Calculated properties

Fe2IrGa (F-43m, cubic), Mössbauer hyperfine parameters of 193Ir / r²SCAN / Ir IS vs. Ir metal: 0.15 mm/s / quadrupolar splitting for Ir: 0.00 mm/s